| Crystal | Symmetry | System | Theory | Remark | Result | measured |
|---|---|---|---|---|---|---|
| WMoGeSi3 | #38 | - | PBEsol | - | mean atomic volume 13.7 Å3/atom | - |
| Ba4Hf2ZrTiO12 | #107 | -0.5% axial strain in the [100] direction | PBEsol | doubtful | harmonic average of the effective mass of holes over crystal directions 1.244 m_0 | - |
| zinc-blende ZnSe | F-43m | -1.5% biaxial strain in the (110) plane | GW (G₀W₀@PBE) | - | calculated direct band gap 2.377 eV | unstrained ZnSe (F-43m): band gap 2.7 eV (bulk) |
| In3Ga2AlAs6 | #115 | - | HSE03 | - | calculated direct band gap 0.825 eV | - |
| BaNi2Si2O7 | Cmcm | - | PBE+U | - | cell length a 12.84 Å; lattice parameter b 7.280 Å; unit cell dimension c 7.127 Å | - |
| TiWO5 | #6 | at 5 GPa | HSE06 | - | calculated direct band gap 2.654 eV | - |
| Ruddlesden-Popper Sr2TiO4 | I4/mmm | -1% biaxial strain in the (110) plane | PW91 | doubtful | me* 0.61 m_0 | - |
| BaSrHfTiO6 | #131 | - | PBEsol | - | bulk modulus B0 176 GPa | - |
| TaW3N4 | Amm2 | -1% biaxial strain in the (001) plane | PET-OMAD-S (machine-learned potential) | - | strain energy 4.122 meV atom⁻¹; mean in-plane stress (negative in compression) -6.420 GPa | - |
| Hf3TiO8 | Amm2 | - | MACE-MPA-0 (machine-learned potential) | - | mean atomic volume 11.0 Å3/atom | - |
| KBiTe2 | #166 | - | HSE06@PBE | - | calculated VBM–CBM gap 1.56 eV | - |
| CsSrCl3 | #8 | -1.5% axial strain in the [100] direction | optB88-vdW | doubtful | mean atomic volume 35.9 Å3/atom | - |